Simulation summary

[HSE06] Be3ZnTe4 in P-43m (remark: doubtful: it includes the strain energy of another functional's geometry): ΔE_mix vs. F-43m ZnTe and F-43m BeTe = 21.98 meV per atom
[HSE06] BeZn3Te4 in P-43m (remark: doubtful: it includes the strain energy of another functional's geometry): ΔE_mix vs. F-43m ZnTe and F-43m BeTe = 15.35 meV per atom